First-principles data

crystal & functional & energy relative to the P3221 phase [meV/atom] \\
\hline
β-HgS & r2SCAN+D3(BJ) & 34.19 \\